formula, symmetry, system, method, calculated band gap Eg [eV]
SrSn2As2, R-3m, "(11-20) surface, 8.4 Å film", hybrid DFT (HSE06), 0.60